Computed values

r²SCAN run on Si (space group Fd-3m), interstitial K at the 90° Shockley partial, Burgers vector 1/6⟨112⟩, line along ⟨110⟩, glide plane (111), core structure: glide set, with the single-period reconstruction, one defect per 15.4 Å of line (remark: this method missed its lab check; the clean core has a lower form, which was corrected for) finished: binding energy to the dislocation (positive if they attract, charge +1) = 2.91 eV
r²SCAN run on CSi (space group P63mc, No. 186), nickel on the silicon sublattice at the Si core of a basal 90° Shockley partial, 4H polytype, Burgers vector 1/3⟨1-100⟩, line along ⟨11-20⟩, glide plane (0001), core structure: glide set, with the single-period reconstruction, one defect per 12.3 Å of line (remark: this method missed its lab check in Si) finished: binding energy to the dislocation (positive if they attract, Fermi level 0.51 eV above the valence band) = 3.00 eV, binding energy to the dislocation (positive if they attract, Fermi level 2.07 eV above the valence band) = 2.16 eV